Calculations on the gas-phase dissociative ionization e⁻ + GeFI → GeF⁺ + I + 2 e⁻ with r²SCAN-D4//ωB97X-D3(BJ) (remark: not checked against measurements) yield a thermodynamic threshold (T = 0 K) of 10.60 eV.